First-principles data

Compound	Space group	System	Functional	Remark	Result
In3Ga2Al2As7	P1	neutral Ga interstitial, 28-atom cell, from the pure elements	DFT (PBEsol)	doubtful	formation enthalpy 2.2 eV
tetragonal PtCoSr2O6	I4/m, tetragonal	(100) slab, slab thickness = 7.9 Å	DFT (PBEsol)	-	surface energy γ 1.0 J/m²
tetragonal Zn2Pd9Hf	P4/mmm, tetragonal	Ga on the Zn site (Ga(Zn)), on 1 of 4 sublattice sites	DFT (r2SCAN)	-	electronic DOS in a window of about ±0.4 eV centered on the Fermi energy 0.710 states/eV per atom
trigonal GaIn5As6	P3m1, trigonal	neutral missing In atom (v(In)) (site 4 of 5), vs. pure elements, 36 atoms/cell	PET-OMAD-S (machine-learned potential)	-	formation enthalpy 3.0 eV
triclinic Zn3Sb2 (trizinc diantimonide)	P-1, triclinic	Te on the Sb site (Te(Sb)) (site 2 of 2), on 1 of 12 sublattice sites	hybrid DFT (HSE06)	doubtful: it includes the strain energy of another functional's geometry	substitution energy E_sub 0.3 eV
monoclinic HgMgO2	C2/c, monoclinic	-	hybrid DFT (HSE06)	-	theoretical smallest direct gap 3.814 eV
tetragonal NiCo8	I4/mmm, tetragonal	neutral C interstitial (C(i)), 27-atom simulation cell	DFT (LDA)	-	electronic DOS in a window of about ±0.4 eV centered on the Fermi energy 1.223 states/eV per atom; degree of spin polarisation around E_F -41.10 %; total spin moment per cell 37.05 μB; largest local spin magnetic moment μ_spin 1.653 μB
monoclinic Cu5Ni4Co	C2/m, monoclinic	(100) slab, slab thickness = 6.2 Å	EAM (force field)	-	surface energy γ 1.9 J/m²